hybrid DFT (HSE06) gives LiSrYS3 (space group C2/m) a calculated energy band gap of 2.61 eV.

r2SCAN+U gives CrNi5O24P6 (space group R3, No. 146) an O 2p PDOS per atom integrated over occupied states of 5.0 and a centroid of the occupied O 2p PDOS (E_VBM = 0) of -3.21 eV.

r2SCAN+U predicts that KCu4F8 (space group C2/m) has a ρλ along the worst axis of 619 ×10⁻¹⁶ Ω m² and a degree of spin polarization of the current of -100 %.

r2SCAN+rVV10 predicts that C13H11NO4 (space group P-1) has a distance to the convex hull of 227 meV atom⁻¹, an atomization energy per atom of 5.17 eV atom⁻¹ and a calculated density of 1.53 g/cm3.